DFT results

ordered Mg$_7$In$_{0.5}$Ga$_{0.5}$ (P4/mmm), neutral magnesium vacancy (site 3 of 5), 64 atoms per supercell, pure elements as reference
functional: LDA
remark: doubtful: it includes the strain energy of another functional's geometry
formation enthalpy: 0.62 eV

caesium auride oxide (P6$_3$/mmc), neutral oxygen vacancy, 30 atoms per supercell, pure elements as reference
functional: SevenNet-0 (machine-learned potential)
formation enthalpy: 2.31 eV

S8 Ta1 Zr3 (R$\bar{3}$m), neutral interstitial sulfur, 24 atoms per supercell, pure elements as reference
functional: r²SCAN+SOC
remark: doubtful: it includes the strain energy of another functional's geometry
formation enthalpy: 1.36 eV

C7 Hf5 Ta2 (C2/m), neutral carbon vacancy (site 4 of 4), 42 atoms per supercell, pure elements as reference
functional: r²SCAN+rVV10
remark: doubtful: it includes the strain energy of another functional's geometry
formation enthalpy: 1.56 eV

La2Pd5Si2 (P4/mmm), neutral Pd vacancy (12-fold site), 36-atom cell, from the pure elements
functional: BEEF-vdW
remark: doubtful: it includes the strain energy of another functional's geometry
formation enthalpy: 1.52 eV

C1 Ge2 Si9 (Cm), neutral germanium-on-silicon antisite (site 1 of 5), 48 atoms per supercell, pure elements as reference
functional: PBEsol
formation enthalpy: 0.24 eV

Al2 Rh1 Ru2 Ta1 (P4mm), neutral rhodium vacancy (site 1 of 2), 48 atoms per supercell, pure elements as reference
functional: WC
remark: doubtful: it includes the strain energy of another functional's geometry
formation enthalpy: 2.88 eV

In3Ga3Se5Te (P3m1), neutral Ga vacancy (site 1 of 3), 48-atom cell, from the pure elements
functional: PBEsol+D3
remark: doubtful: it includes the strain energy of another functional's geometry
formation enthalpy: 2.08 eV

Au4 Bi1 In1 Sb2 (I4/mmm), neutral indium-on-bismuth antisite, 32 atoms per supercell, pure elements as reference
functional: LDA
remark: doubtful: it includes the strain energy of another functional's geometry
formation enthalpy: -0.33 eV

Hf1 Pd6 Ta1 (P6$_3$/mmc), neutral hafnium vacancy, 48 atoms per supercell, pure elements as reference
functional: PET-OMAD-S (machine-learned potential)
formation enthalpy: 2.77 eV

Ga5 Mn6 (P6$_3$/mmc), neutral hydrogen interstitial, Ga-rich case, periodic cell with 44 atoms
functional: r²SCAN+rVV10
remark: doubtful: it includes the strain energy of another functional's geometry
formation enthalpy: 0.34 eV

Rb1 S1 Tl1 (R3m), neutral thallium-on-rubidium antisite, 36 atoms per supercell, pure elements as reference
functional: r²SCAN+D3(BJ)
formation enthalpy: 1.32 eV

N6 Nb5 Zr1 (R32), neutral niobium vacancy (site 2 of 2), 48 atoms per supercell, pure elements as reference
functional: r2SCAN
formation enthalpy: 1.81 eV

Ga7As2Sb5 (I-4m2), neutral Ga vacancy (site 3 of 4), 28-atom cell, from the pure elements
functional: HSE06
remark: doubtful: it includes the strain energy of another functional's geometry
formation enthalpy: 3.33 eV

Pd3CuO6 (R3), neutral H interstitial, 40-atom cell, from the pure elements
functional: r2SCAN
formation enthalpy: -0.24 eV

Mg3 Ru2 Y4 (P2/m), neutral magnesium-on-ruthenium antisite, 36 atoms per supercell, pure elements as reference
functional: r²SCAN+SOC
remark: doubtful: it includes the strain energy of another functional's geometry
formation enthalpy: 1.05 eV

gadolinium digermanate (P1), neutral gadolinium vacancy (site 2 of 4), 44 atoms per supercell, pure elements as reference
functional: SevenNet-0 (machine-learned potential)
formation enthalpy: 13.09 eV

ordered Sn$_{0.1875}$Ge$_{0.4375}$Si$_{0.375}$ (Cm), neutral silicon-on-germanium antisite (site 1 of 7), 48 atoms per supercell, pure elements as reference
functional: r2SCAN
formation enthalpy: 0.08 eV

Cu1 In3 La3 Pd2 (P31m), neutral palladium-on-indium antisite, 27 atoms per supercell, pure elements as reference
functional: HSE06
remark: doubtful: it includes the strain energy of another functional's geometry
formation enthalpy: 0.00 eV

MgCd3Zn2O6 (Cm), neutral O vacancy (site 6 of 6), 24-atom cell, from the pure elements
functional: r²SCAN+D4
formation enthalpy: 3.40 eV

Mg3 Pb4 S7 (R$\bar{3}$m), neutral sulfur vacancy (site 4 of 4), 42 atoms per supercell, pure elements as reference
functional: PBEsol
formation enthalpy: 3.40 eV

As2 In1 Pd7 Sb2 (C2/m), neutral palladium vacancy (6-fold site), 48 atoms per supercell, pure elements as reference
functional: PET-MAD-S 1.6 (machine-learned potential)
formation enthalpy: 1.40 eV

C4 Mo1 Si2 Ti1 (P3m1), neutral silicon vacancy (site 2 of 2), 32 atoms per supercell, pure elements as reference
functional: vdW-DF3-opt1
formation enthalpy: 4.18 eV

Al6 Nb1 Ti1 (C2/m), neutral aluminum vacancy (next to 8 Al, 1 Nb and 3 Ti), 24 atoms per supercell, pure elements as reference
functional: PBEsol
formation enthalpy: 2.80 eV

Cl4 Na1 O1 Ta1, neutral sodium vacancy in a sheet, 28 atoms per supercell, pure elements as reference
functional: SCAN
remark: doubtful: it includes the strain energy of another functional's geometry
formation enthalpy: 5.05 eV

As1 P2 Pd3 Sr2 (Immm), neutral strontium vacancy (next to 4 As, 2 P and 8 Pd), 32 atoms per supercell, pure elements as reference
functional: SG4
remark: doubtful: it includes the strain energy of another functional's geometry
formation enthalpy: 4.15 eV

In3 Pd1 Pt12 (P4/mmm), neutral indium vacancy (site 2 of 2), 32 atoms per supercell, pure elements as reference
functional: PET-OMat-S (machine-learned potential)
formation enthalpy: 2.46 eV

Al2 La5 Sn1 (I4/mcm), neutral lanthanum vacancy (14-fold site), 32 atoms per supercell, pure elements as reference
functional: r2SCAN
formation enthalpy: 1.85 eV

cubic Laves phase YbCo$_2$, neutral cobalt vacancy, Co-rich case, periodic cell with 24 atoms
functional: MACE-MPA-0 (machine-learned potential)
formation enthalpy: 1.19 eV

ordered TaW$_{0.5}$Mo$_{0.5}$Se$_4$ (P1), neutral molybdenum-on-selenium antisite (site 7 of 8), 24 atoms per supercell, pure elements as reference
functional: rVV10
formation enthalpy: 3.69 eV

ordered PtSe$_{1.8}$Te$_{0.2}$ (P3m1), neutral selenium vacancy (site 7 of 9), 45 atoms per supercell, pure elements as reference
functional: OFR2
remark: doubtful: it includes the strain energy of another functional's geometry
formation enthalpy: 1.91 eV

Au8Cu4Bi (C2/m), neutral Bi-on-Au antisite (site 2 of 4), 26-atom cell, from the pure elements
functional: r2SCAN
formation enthalpy: 0.44 eV